DFT results

La2C2F in C2/c | r2SCAN | stiffness coefficient c$_{46}$: 0.3 GPa
Rb$_{3}$MoBr$_{6}$ in #14 | r2SCAN+U+rVV10 | average volume of rubidium atoms by Bader partitioning: 29.0 Å3 | average volume of molybdenum atoms by Bader partitioning: 15.4 Å3 | average volume of bromine atoms by Bader partitioning: 41.6 Å3